Ge3SiO8 (P-421m) | r²SCAN | magnetic moment per atom 0.00 μ_B/atom
BaCa2NTe (P4/mmm, tetragonal) | PBEsol | magnetic moment per atom 0.00 μ_B/atom
Zr15Ni16Sn16Sb (I-43m, cubic) | r²SCAN (remark: the magnetic order is undecided) | magnetic moment per atom 0.02 μ_B/atom
RhSn12Ge3O31Cl (Fmm2) | HSE06 | magnetic moment per atom 0.00 μ_B/atom
Rb2NaSc7Al8F48 (R-3m, rhombohedral) | r²SCAN | magnetic moment per atom 0.00 μ_B/atom
BaIn2Se2 (R-3m, rhombohedral) | r2SCAN+rVV10 | magnetic moment per atom 0.00 μ_B/atom
RbNa2Al4Hf6N13 (P-3m1, trigonal) | r2SCAN+rVV10 | magnetic moment per atom 0.00 μ_B/atom
ReB3 (R-3m, rhombohedral) | r²SCAN | magnetic moment per atom 0.00 μ_B/atom
Ni24Pt7AuGe30SiB (P1, triclinic) | r²SCAN | magnetic moment per atom 0.00 μ_B/atom
YBe2F7 (Pa-3, cubic) | PBEsol | magnetic moment per atom 0.00 μ_B/atom
Co2IrPt (Cmcm, orthorhombic) | r²SCAN | magnetic moment per atom 1.35 μ_B/atom
IrCu2Zn (Cmcm, orthorhombic) | r²SCAN | magnetic moment per atom 0.00 μ_B/atom